Within DFT-PBEsol, TaNbO5 (Pm) (remark: doubtful) is found to have an average electron effective mass of 0.69 m0.

orthorhombic ordered Ta1.5Nb0.5Se5 (No. 25) was studied in SevenNet-0 (machine-learned potential), where its ΔHf equals -0.45 eV atom⁻¹.